Simulation summary

Crystal & Space group & Method & Work function [eV] \\
\hline
L12 TiAl3 (111) & Pm-3m & r2SCAN+rVV10 & 4.47 \\